Simulation summary

* an isolated pair of neutral Ne and Sb atoms, lowest electronic state found, spin-unrestricted: scalar-relativistic r2SCAN expectation value of S² (1.1 Å apart) 0.76, expectation value of S² (1.2 Å apart) 0.76, expectation value of S² (1.3 Å apart) 0.76, expectation value of S² (1.4 Å apart) 0.76, expectation value of S² (1.5 Å apart) 0.76, expectation value of S² (1.6 Å apart) 0.76
* isolated Sc⁰–Mo⁰ atom pair, spin-polarized (unrestricted), lowest state found: scalar-relativistic r2SCAN expectation value of S² (0.6 Å apart) 0.75, expectation value of S² (0.7 Å apart) 0.75, expectation value of S² (0.8 Å apart) 0.75, expectation value of S² (0.9 Å apart) 0.76, expectation value of S² (1 Å apart) 0.75, expectation value of S² (1.1 Å apart) 0.75
* isolated Li⁰–Tl⁰ atom pair, spin-polarized (unrestricted), lowest state found: scalar-relativistic r2SCAN expectation value of S² (0.9 Å apart) 2.01, expectation value of S² (1 Å apart) 2.01, expectation value of S² (1.1 Å apart) 2.01, expectation value of S² (1.2 Å apart) 2.01, expectation value of S² (1.3 Å apart) 2.01, expectation value of S² (1.4 Å apart) 2.01
* isolated Ti⁰–Co⁰ atom pair, spin-polarized (unrestricted), lowest state found: scalar-relativistic r2SCAN expectation value of S² (1.1 Å apart) 0.77, expectation value of S² (1.2 Å apart) 0.76, expectation value of S² (1.3 Å apart) 0.76, expectation value of S² (1.4 Å apart) 0.76, expectation value of S² (1.5 Å apart) 0.77, expectation value of S² (1.6 Å apart) 0.78
* an isolated pair of neutral Ti and Cd atoms, lowest electronic state found, spin-unrestricted: scalar-relativistic r2SCAN (remark: the basis may hold a barely bound electron too tightly) expectation value of S² (0.25 Å apart) 2.00
* an isolated pair of neutral Li and Tc atoms, lowest electronic state found, spin-unrestricted: scalar-relativistic r2SCAN expectation value of S² (0.1 Å apart) 2.00, expectation value of S² (0.125 Å apart) 2.00, expectation value of S² (0.15 Å apart) 2.00, expectation value of S² (0.2 Å apart) 2.00, expectation value of S² (0.25 Å apart) 2.00, expectation value of S² (0.3 Å apart) 2.00
* isolated Ni⁰–Pb⁰ atom pair, spin-polarized (unrestricted), lowest state found: scalar-relativistic r2SCAN expectation value of S² (1.4 Å apart) 2.01, expectation value of S² (1.5 Å apart) 2.01, expectation value of S² (1.6 Å apart) 0.00, expectation value of S² (1.8 Å apart) 0.00, expectation value of S² (2 Å apart) 0.14, expectation value of S² (2.2 Å apart) 0.55
* isolated Cr⁰–Ga⁰ atom pair, spin-polarized (unrestricted), lowest state found: scalar-relativistic r2SCAN expectation value of S² (1.2 Å apart) 3.92, expectation value of S² (1.3 Å apart) 3.99, expectation value of S² (1.4 Å apart) 4.07, expectation value of S² (1.5 Å apart) 4.18, expectation value of S² (1.6 Å apart) 8.98, expectation value of S² (1.8 Å apart) 9.13
* isolated Tc⁰–Cs⁰ atom pair, spin-polarized (unrestricted), lowest state found: scalar-relativistic r2SCAN expectation value of S² (1.4 Å apart) 2.01, expectation value of S² (1.5 Å apart) 2.01, expectation value of S² (1.6 Å apart) 2.01, expectation value of S² (1.8 Å apart) 1.00, expectation value of S² (2 Å apart) 1.00, expectation value of S² (2.2 Å apart) 2.26
* isolated Y⁰–Sb⁰ atom pair, spin-polarized (unrestricted), lowest state found: scalar-relativistic r2SCAN expectation value of S² (2.2 Å apart) 0.00, expectation value of S² (2.4 Å apart) 0.00
* isolated Co⁰–Xe⁰ atom pair, spin-polarized (unrestricted), lowest state found: scalar-relativistic r2SCAN expectation value of S² (2.2 Å apart) 3.76, expectation value of S² (2.4 Å apart) 3.76, expectation value of S² (2.6 Å apart) 3.76, expectation value of S² (2.8 Å apart) 3.76
* an isolated pair of neutral S and Sb atoms, lowest electronic state found, spin-unrestricted: scalar-relativistic r2SCAN expectation value of S² (0.25 Å apart) 0.75, expectation value of S² (0.3 Å apart) 0.75, expectation value of S² (0.35 Å apart) 0.75, expectation value of S² (0.4 Å apart) 0.76, expectation value of S² (0.45 Å apart) 3.75, expectation value of S² (0.5 Å apart) 3.75